Computed values

tetragonal In2 Mg2 Pd1 (P4/mmm) (compare: mixture) was studied in PBEsol against the same mixture, where its PBEsol decomposition energy ΔE$_{decomp}$ (compound minus competing-phase mixture) equals 27 meV per atom.